compound & functional & remark & adsorption energy relative to the free atom (negative = bound) [eV] \\
\hline
single chromium atom on the (110) face of copper & PBEsol & the same calculation in r2SCAN+rVV10 missed its lab check on metal adatoms & -3.029 \\